DFT results

Q: What does r²SCAN+U give for MnBO3 (C2/c)?
A: The shear modulus is 76 GPa and the Young's modulus (Y) is 196 GPa.